DFT results

PBEsol + harmonic transition-state theory on rescaled r²SCAN geometries and vibrations predicts that interstitial sulfur diffusion in metallic rhodium (space group Fm$\bar{3}$m, no. 225) (at 1 bar S$_{2}$, assuming a dilute solution and no compound formation) (remark: not checked against measurements; the small cell strains the saddle, raising its energy) has a log10 P (permeability in atoms/m/s, T = 100 °C) of -26.2, a log10 P (permeability in atoms/m/s, T = 400 °C) of -6.8 and a log10 P (permeability in atoms/m/s, T = 800 °C) of 2.2.
RPBE + harmonic transition-state theory on rescaled r²SCAN geometries and vibrations predicts that interstitial hydrogen diffusion in molybdenum mononitride (space group Pnma, no. 62) (over-barrier hopping only, along [010], where transport is fastest, 1 bar H$_{2}$ atmosphere, treated as an ideal dilute solution without compound formation) (remark: not checked against measurements; the defect's cell may have distorted, which slightly raises its energy) has a log10 P (permeability in atoms/m/s, T = 100 °C) of -19.6, a log10 P (permeability in atoms/m/s, T = 400 °C) of -2.2 and a log10 P (permeability in atoms/m/s, T = 800 °C) of 5.9.
PBEsol + harmonic transition-state theory on rescaled r²SCAN geometries and vibrations predicts that O migration by the interstitial mechanism in IrAl (space group Pm-3m) (under 1 bar each of H2O and H2, as if the solution stayed dilute and no compound formed) (remark: not checked against measurements; the real crystal is probably full of vacancies, unlike this ideal one) has a log10 P (permeability in atoms/m/s, T = 100 °C) of -28.0, a log10 P (permeability in atoms/m/s, T = 400 °C) of -6.4 and a log10 P (permeability in atoms/m/s, T = 800 °C) of 3.7.
RPBE + harmonic transition-state theory on rescaled r²SCAN geometries and vibrations predicts that S migration by the interstitial mechanism in CuAl2 (space group I4/mcm) (in the fastest direction, along [001], under 1 bar each of H2S and H2, as if the solution stayed dilute and no compound formed) (remark: not checked against measurements) has a log10 P (permeability in atoms/m/s, T = 100 °C) of -2.8, a log10 P (permeability in atoms/m/s, T = 400 °C) of 7.3 and a log10 P (permeability in atoms/m/s, T = 800 °C) of 12.1.
r²SCAN+rVV10 + harmonic transition-state theory on rescaled r²SCAN geometries and vibrations predicts that Br migration by the interstitial mechanism in Ir (space group Fm-3m) (under 1 bar each of HBr and H2, as if the solution stayed dilute and no compound formed) (remark: not checked against measurements; the small cell strains the interstitial, raising its energy; the small cell strains the saddle, raising its energy) has a log10 P (permeability in atoms/m/s, T = 100 °C) of -157.8, a log10 P (permeability in atoms/m/s, T = 400 °C) of -79.8 and a log10 P (permeability in atoms/m/s, T = 800 °C) of -43.6.
r²SCAN+rVV10 + harmonic transition-state theory on rescaled r²SCAN geometries and vibrations gives interstitial carbon diffusion in gold dialuminide (space group Fm$\bar{3}$m, no. 225) (exposed to CH$_{4}$ and H$_{2}$ at 1 bar each, extrapolated from infinite dilution, ignoring compound formation) (remark: not checked against measurements) a log10 P (permeability in atoms/m/s, T = 100 °C) of -37.9, a log10 P (permeability in atoms/m/s, T = 400 °C) of -8.2 and a log10 P (permeability in atoms/m/s, T = 800 °C) of 5.8.
r²SCAN+rVV10 + harmonic transition-state theory on rescaled r²SCAN geometries and vibrations predicts that interstitial hydrogen diffusion in titanium(IV) carbide (space group Fm$\bar{3}$m, no. 225) (without tunneling correction, p(H$_{2}$) = 1 bar, dilute limit assumed, compound formation ignored) (remark: not checked against measurements) has a log10 P (permeability in atoms/m/s, T = 100 °C) of 0.1, a log10 P (permeability in atoms/m/s, T = 400 °C) of 8.7 and a log10 P (permeability in atoms/m/s, T = 800 °C) of 12.8.
RPBE + harmonic transition-state theory on rescaled r²SCAN geometries and vibrations predicts that interstitial oxygen diffusion in aluminium (space group Fm$\bar{3}$m, no. 225) (at 1 bar O$_{2}$, assuming a dilute solution and no compound formation) (remark: the same calculation in r2SCAN missed its lab check on diffusivities; beyond the dilute limit, so only a formal value) has a log10 P (permeability in atoms/m/s, T = 100 °C) of 43.8, a log10 P (permeability in atoms/m/s, T = 400 °C) of 32.5 and a log10 P (permeability in atoms/m/s, T = 800 °C) of 27.3.
r²SCAN+rVV10 + harmonic transition-state theory on rescaled r²SCAN geometries and vibrations predicts that interstitial oxygen diffusion in molybdenum (space group Im$\bar{3}$m, no. 229) (at 1 bar O$_{2}$, assuming a dilute solution and no compound formation) (remark: the same calculation in r2SCAN missed its lab check on diffusivities; in at least one functional the barrier is too small to resolve; rough, as the barrier is comparable to kT; beyond the dilute limit, so only a formal value) has a log10 P (permeability in atoms/m/s, T = 100 °C) of 20.8, a log10 P (permeability in atoms/m/s, T = 400 °C) of 19.4 and a log10 P (permeability in atoms/m/s, T = 800 °C) of 18.8.
PBEsol + harmonic transition-state theory on rescaled r²SCAN geometries and vibrations gives interstitial iodine diffusion in scandium trialuminide (space group Pm$\bar{3}$m, no. 221) (at rest I takes a site of Al and pushes that atom out, under 1 bar of I2, as if the solution stayed dilute and no compound formed) (remark: not checked against measurements; the small cell strains the interstitial, raising its energy; the small cell strains the saddle, raising its energy) a log10 P (permeability in atoms/m/s, T = 100 °C) of -69.3, a log10 P (permeability in atoms/m/s, T = 400 °C) of -30.6 and a log10 P (permeability in atoms/m/s, T = 800 °C) of -12.6.
RPBE + harmonic transition-state theory on rescaled r²SCAN geometries and vibrations predicts that interstitial hydrogen diffusion in divanadium nitride (space group P$\bar{3}$1m, no. 162) (in the (001) plane, along the overall fastest direction, excluding tunneling, 1 bar H$_{2}$ atmosphere, hypothetical dilute solution without compound formation) (remark: not checked against measurements; reaching this path from the most stable site may cost more) has a log10 P (permeability in atoms/m/s, T = 100 °C) of 8.3, a log10 P (permeability in atoms/m/s, T = 400 °C) of 13.0 and a log10 P (permeability in atoms/m/s, T = 800 °C) of 15.1.
PBEsol + harmonic transition-state theory on rescaled RPBE geometries and vibrations gives interstitial boron diffusion in cobalt metal (space group Fm$\bar{3}$m, no. 225) (ferromagnetic host, exposed to B$_{2}$H$_{6}$ and H$_{2}$ at 1 bar each, treated as a dilute solid solution with no compound precipitation) (remark: the same calculation in RPBE missed its lab check on diffusivities; beyond the dilute limit, so only a formal value) a log10 P (permeability in atoms/m/s, T = 100 °C) of 6.4, a log10 P (permeability in atoms/m/s, T = 400 °C) of 16.2 and a log10 P (permeability in atoms/m/s, T = 800 °C) of 20.8.
RPBE + harmonic transition-state theory on rescaled r²SCAN geometries and vibrations predicts that interstitial oxygen diffusion in platinum dialuminide (space group Fm$\bar{3}$m, no. 225) (at 1 bar O$_{2}$, assuming a dilute solution and no compound formation) (remark: not checked against measurements; a lower, broken-up form of the interstitial isn't counted; beyond the dilute limit, so only a formal value) has a log10 P (permeability in atoms/m/s, T = 100 °C) of 32.0, a log10 P (permeability in atoms/m/s, T = 400 °C) of 25.8 and a log10 P (permeability in atoms/m/s, T = 800 °C) of 22.9.
PBEsol + harmonic transition-state theory on rescaled r²SCAN geometries and vibrations gives interstitial phosphorus diffusion in ruthenium monoaluminide (space group Pm$\bar{3}$m, no. 221) (at 1 bar P2, assuming a dilute solution and no compound formation) (remark: not checked against measurements) a log10 P (permeability in atoms/m/s, T = 100 °C) of -9.4, a log10 P (permeability in atoms/m/s, T = 400 °C) of 2.6 and a log10 P (permeability in atoms/m/s, T = 800 °C) of 8.2.
r²SCAN + harmonic transition-state theory gives interstitial hydrogen diffusion in AlTa$_{2}$C (space group P6$_{3}$/mmc, no. 194) (in the (001) plane, along the overall fastest direction, excluding tunneling, 1 bar H$_{2}$ atmosphere, hypothetical dilute solution without compound formation) (remark: not checked against measurements) a log10 P (permeability in atoms/m/s, T = 100 °C) of 7.1, a log10 P (permeability in atoms/m/s, T = 400 °C) of 12.4 and a log10 P (permeability in atoms/m/s, T = 800 °C) of 14.9.
r²SCAN+rVV10 + harmonic transition-state theory on rescaled r²SCAN geometries and vibrations predicts that interstitial chlorine diffusion in copper (space group Fm$\bar{3}$m, no. 225) (at 1 bar Cl$_{2}$, assuming a dilute solution and no compound formation) (remark: not checked against measurements; the small cell strains the interstitial, raising its energy; the small cell strains the saddle, raising its energy) has a log10 P (permeability in atoms/m/s, T = 100 °C) of -42.9, a log10 P (permeability in atoms/m/s, T = 400 °C) of -15.8 and a log10 P (permeability in atoms/m/s, T = 800 °C) of -3.3.
r²SCAN+rVV10 + harmonic transition-state theory on rescaled r²SCAN geometries and vibrations predicts that interstitial hydrogen diffusion in iridium(IV) oxide (space group P4$_{2}$/mnm, no. 136) (over-barrier hopping only, along [001], where transport is fastest, 1 bar H$_{2}$ atmosphere, treated as an ideal dilute solution without compound formation) (remark: not checked against measurements) has a log10 P (permeability in atoms/m/s, T = 100 °C) of 6.6, a log10 P (permeability in atoms/m/s, T = 400 °C) of 12.4 and a log10 P (permeability in atoms/m/s, T = 800 °C) of 15.1.
PBEsol + harmonic transition-state theory on rescaled r²SCAN geometries and vibrations predicts that interstitial fluorine diffusion in trinickel silicide (space group Pm$\bar{3}$m, no. 221) (at 1 bar F$_{2}$, assuming a dilute solution and no compound formation) (remark: not checked against measurements) has a log10 P (permeability in atoms/m/s, T = 100 °C) of -20.9, a log10 P (permeability in atoms/m/s, T = 400 °C) of -3.3 and a log10 P (permeability in atoms/m/s, T = 800 °C) of 5.0.
PBEsol + harmonic transition-state theory on rescaled r²SCAN geometries and vibrations gives interstitial hydrogen diffusion in vanadium(III) nitride (space group P$\bar{6}$m2, no. 187) (over-barrier hopping only, along [001], where transport is fastest, 1 bar H$_{2}$ atmosphere, treated as an ideal dilute solution without compound formation) (remark: not checked against measurements) a log10 P (permeability in atoms/m/s, T = 100 °C) of -2.2, a log10 P (permeability in atoms/m/s, T = 400 °C) of 7.6 and a log10 P (permeability in atoms/m/s, T = 800 °C) of 12.2.
RPBE + harmonic transition-state theory on rescaled r²SCAN geometries and vibrations gives interstitial boron diffusion in elemental ruthenium (space group P6$_{3}$/mmc, no. 194) (parallel to [001], where diffusion is fastest, B$_{2}$H$_{6}$ and H$_{2}$ partial pressures of 1 bar each, dilute-solution approximation, ignoring compound formation) (remark: the same calculation in r2SCAN missed its lab check on diffusivities; beyond the dilute limit, so only a formal value) a log10 P (permeability in atoms/m/s, T = 400 °C) of 9.2 and a log10 P (permeability in atoms/m/s, T = 800 °C) of 16.2.
RPBE + harmonic transition-state theory on rescaled r²SCAN geometries and vibrations predicts that interstitial fluorine diffusion in rhodium aluminide (space group Pm$\bar{3}$m, no. 221) (at 1 bar F$_{2}$, assuming a dilute solution and no compound formation) (remark: not checked against measurements) has a log10 P (permeability in atoms/m/s, T = 100 °C) of -4.0, a log10 P (permeability in atoms/m/s, T = 400 °C) of 5.9 and a log10 P (permeability in atoms/m/s, T = 800 °C) of 10.5.
PBEsol + harmonic transition-state theory on rescaled r²SCAN geometries and vibrations predicts that interstitial nitrogen diffusion in nickel monoaluminide (space group Pm$\bar{3}$m, no. 221) (at 1 bar N$_{2}$, assuming a dilute solution and no compound formation) (remark: not checked against measurements) has a log10 P (permeability in atoms/m/s, T = 100 °C) of -5.5, a log10 P (permeability in atoms/m/s, T = 400 °C) of 5.0 and a log10 P (permeability in atoms/m/s, T = 800 °C) of 9.9.
RPBE + harmonic transition-state theory on rescaled r²SCAN geometries and vibrations gives interstitial nitrogen diffusion in vanadium metal (space group Im$\bar{3}$m, no. 229) (at 1 bar N$_{2}$, assuming a dilute solution and no compound formation) (remark: the same calculation in r2SCAN missed its lab check on diffusivities; run without spin, though r2SCAN would give the crystal moments; beyond the dilute limit, so only a formal value) a log10 P (permeability in atoms/m/s, T = 100 °C) of 32.4, a log10 P (permeability in atoms/m/s, T = 400 °C) of 26.0 and a log10 P (permeability in atoms/m/s, T = 800 °C) of 23.1.
r²SCAN+rVV10 + harmonic transition-state theory on rescaled r²SCAN geometries and vibrations gives interstitial sulfur diffusion in palladium (space group Fm$\bar{3}$m, no. 225) (exposed to H$_{2}$S and H$_{2}$ at 1 bar each, extrapolated from infinite dilution, ignoring compound formation) (remark: not checked against measurements; run without spin, though r2SCAN would give the crystal moments) a log10 P (permeability in atoms/m/s, T = 100 °C) of 1.7, a log10 P (permeability in atoms/m/s, T = 400 °C) of 9.7 and a log10 P (permeability in atoms/m/s, T = 800 °C) of 13.6.
r²SCAN+rVV10 + harmonic transition-state theory on rescaled r²SCAN geometries and vibrations predicts that O migration by the interstitial mechanism in TiSi2 (space group Cmcm) (in the fastest direction, along [001], under 1 bar of O2, as if the solution stayed dilute and no compound formed) (remark: not checked against measurements; reaching this path from the most stable site may cost more; beyond the dilute limit, so only a formal value) has a log10 P (permeability in atoms/m/s, T = 100 °C) of 18.0, a log10 P (permeability in atoms/m/s, T = 400 °C) of 17.8 and a log10 P (permeability in atoms/m/s, T = 800 °C) of 17.8.
r²SCAN + harmonic transition-state theory gives H migration by the interstitial mechanism in HfC (space group Fm-3m) (no tunneling, under 1 bar of H2, as if the solution stayed dilute and no compound formed) (remark: not checked against measurements) a log10 P (permeability in atoms/m/s, T = 100 °C) of -1.6, a log10 P (permeability in atoms/m/s, T = 400 °C) of 7.5 and a log10 P (permeability in atoms/m/s, T = 800 °C) of 11.8.
RPBE + harmonic transition-state theory on rescaled r²SCAN geometries and vibrations predicts that F migration by the interstitial mechanism in NiSi (space group Pnma) (on the way F takes a site of Si and pushes that atom out, in the fastest direction, along [010], under 1 bar of F2, as if the solution stayed dilute and no compound formed) (remark: not checked against measurements) has a log10 P (permeability in atoms/m/s, T = 100 °C) of -2.1, a log10 P (permeability in atoms/m/s, T = 400 °C) of 6.9 and a log10 P (permeability in atoms/m/s, T = 800 °C) of 11.2.
PBEsol + harmonic transition-state theory on rescaled r²SCAN geometries and vibrations predicts that interstitial nitrogen diffusion in rhodium monosilicide (space group Pnma, no. 62) (parallel to [010], where diffusion is fastest, NH$_{3}$ and H$_{2}$ partial pressures of 1 bar each, dilute-solution approximation, ignoring compound formation) (remark: not checked against measurements) has a log10 P (permeability in atoms/m/s, T = 100 °C) of -27.5, a log10 P (permeability in atoms/m/s, T = 400 °C) of -4.9 and a log10 P (permeability in atoms/m/s, T = 800 °C) of 5.8.
RPBE + harmonic transition-state theory on rescaled r²SCAN geometries and vibrations predicts that interstitial fluorine diffusion in platinum (space group Fm$\bar{3}$m, no. 225) (exposed to HF and H$_{2}$ at 1 bar each, extrapolated from infinite dilution, ignoring compound formation) (remark: not checked against measurements; run without spin, though r2SCAN would give the crystal moments) has a log10 P (permeability in atoms/m/s, T = 100 °C) of -61.5, a log10 P (permeability in atoms/m/s, T = 400 °C) of -25.9 and a log10 P (permeability in atoms/m/s, T = 800 °C) of -9.4.
PBEsol + harmonic transition-state theory on rescaled r²SCAN geometries and vibrations gives interstitial nitrogen diffusion in dipalladium silicide (space group P$\bar{6}$2m, no. 189) (fastest diffusion direction [001], 1 bar N$_{2}$, dilute limit assumed, compound formation neglected) (remark: not checked against measurements; one saddle of the network is mostly a move of host atoms, with an assumed prefactor) a log10 P (permeability in atoms/m/s, T = 100 °C) of -23.9, a log10 P (permeability in atoms/m/s, T = 400 °C) of -5.4 and a log10 P (permeability in atoms/m/s, T = 800 °C) of 3.2.
PBEsol + harmonic transition-state theory on rescaled r²SCAN geometries and vibrations gives interstitial fluorine diffusion in ruthenium monosilicide (space group Pm$\bar{3}$m, no. 221) (exposed to HF and H$_{2}$ at 1 bar each, extrapolated from infinite dilution, ignoring compound formation) (remark: not checked against measurements) a log10 P (permeability in atoms/m/s, T = 100 °C) of -61.6, a log10 P (permeability in atoms/m/s, T = 400 °C) of -26.2 and a log10 P (permeability in atoms/m/s, T = 800 °C) of -9.6.
PBEsol + harmonic transition-state theory on rescaled r²SCAN geometries and vibrations gives interstitial hydrogen diffusion in AlTi$_{2}$N (space group P6$_{3}$/mmc, no. 194) (in the (001) plane, along the overall fastest direction, excluding tunneling, 1 bar H$_{2}$ atmosphere, hypothetical dilute solution without compound formation) (remark: not checked against measurements) a log10 P (permeability in atoms/m/s, T = 100 °C) of 14.1, a log10 P (permeability in atoms/m/s, T = 400 °C) of 16.3 and a log10 P (permeability in atoms/m/s, T = 800 °C) of 17.3.